Calculations on an H atom (of a hydroxyl; nearest O at 0.996 and 1.80 Å; its O has Ga at 1.96 Å (which has 5 O), Zn at 2.12 Å (4 O), In at 2.40 Å (5 O)) at interstitial H (charge +1; as a hydroxyl; nearest metals Ga at 2.5 Å, Zn at 2.6 Å, Zn at 2.7 Å, In at 2.7 Å and Zn at 3.1 Å) in InGaZnO4 in the amorphous state with r2SCAN (remark: such values missed their lab check, which had only other elements; a learned potential made the glass) yield a quadrupole coupling C_Q of ²H of 0.207 MHz and a field-gradient asymmetry η of 0.05.

With r²SCAN-D4//ωB97X-D3(BJ), we obtain for the gas-phase dissociative electron attachment e⁻ + Ru(OAc) → Ru⁻ + OAc (remark: not checked against measurements; an atom's spin-orbit lowering may be too small) a thermochemical threshold energy at 0 K of 2.49 eV.